RbKCaPbO₄ (space group P2/m, monoclinic)
functional: hybrid DFT (HSE06)
calculated band gap: 2.47 eV

TaRhNi (space group P6₃/mmc, hexagonal)
functional: DFT (r2SCAN)
calculated band gap: 0.00 eV

CuIn₂AsSe₂ (space group I4̄m2, tetragonal)
functional: hybrid DFT (HSE06)
calculated band gap: 0.52 eV

K3HCl2 (space group P-3m1)
functional: DSH
calculated band gap: 6.93 eV